Calculated properties

formula	symmetry	case	theory	remark	effective mass of electrons [m_e]	measured
tetragonal HfO2	-	-	GGA-PBEsol	-	0.85	-
anti-Ruddlesden-Popper Sr4P2O	I4/mmm	-	revPBE+D3(BJ)	-	0.30	-
BaTiO3	C2221, No. 20	+0.5% [001] uniaxial strain	GGA-PBE	-	0.85	BaTiO3 (P4mm): electron mass = 6.5 m_e (n-type)
ordered Sb2Se1.5Te1.5	-	atomically thin sheet, strained +1.5% along both in-plane axes	LAK	-	0.14	-
TiWO5	Pm, No. 6	P = 7.5 GPa	GGA-PBEsol	doubtful	0.68	-
Mg3ZnCd2S3Se3	Cm	-	GGA-PBE	-	0.17	-
ZrGeO4	P-4m2, No. 115	-	GGA-PBEsol	-	0.26	-
LaYAl2O6	I-42m, No. 121	-0.5% equibiaxial strain in (001)	r²SCAN	-	0.62	-
h-BN	-	+3% [0001] uniaxial strain, lateral dimensions fixed	non-SCC DFTB+LJ (tight binding)	-	0.60	-
ordered CdS0.5Se0.5	I212121, No. 24	+2% equibiaxial strain in (001), other strain components zero	LDA	-	0.05	-
In2GaAlSe6	Cm, No. 8	-	GGA-PBEsol	-	0.15	-
CdSnO3	R32, No. 155	cell parameters taken from ZnSnO3	GGA-PBEsol	-	0.21	-
InScN2	P3m1	+2% uniaxial strain along [1-100], other dimensions held	GGA-PBEsol	-	0.19	-
ordered Hf0.25Zr0.75S2	P-4m2, No. 115	-	GGA-PBEsol	-	0.17	-
Pb2BiNbO6	Amm2	-1% uniaxial strain along [001]	GGA-PBE	doubtful: the k-points may have missed a band edge, or a crossing of bands	0.85	-
RbBr	Fm-3m, No. 225	cell parameters taken from KBr	WC	-	0.35	-